DFT results

compound  space group  system  method  remark  relaxed ΔW_sep per Mn atom (bulk-to-surface E_seg, negative if embrittling) [eV]  relative change in relaxed work of separation with respect to the pure crystal [%]  ideal work of separation to form two relaxed surfaces [J m-2]
hexagonal NTa  P-6m2, hexagonal  (10-10) cleavage with Mn replacing Ta atoms at the fracture plane, WC prototype, Mn coverage 2.95 nm⁻², i.e. 1 Mn per 4 primitive in-plane cells, charge-neutral supercell, cut through an interplanar gap of 1.70 Å, one face N-terminated and the other Ta-terminated  PBEsol on rescaled r2SCAN geometries  not checked against measurements; may be of another magnetic state; the clean faces are a reconstruction, which may need heat to form  -0.13  -1.4  4.14